Compound, Case, Theory, Remark, Bader charge of Ta (ground state) [e], "Bader charge of Ta (with the core hole, counting its charge) [e]", Range of the initial-state Ta 4f7/2 shifts over the like atoms (highest less lowest) [eV]
clean Ta(110) surface, "surface Ta atom (bonded to 10 Ta, and to F of the adsorbate; level with the adsorbate-free surface's top heavy atom; one of 5 alike) beside reacted ClF3 (split into Cl (on Ta) and 3 × F (on Ta)), coverage 0.81 per nm²", r²SCAN on r²SCAN+rVV10 geometries, other products may be lower, 0.11, -0.56, 0.14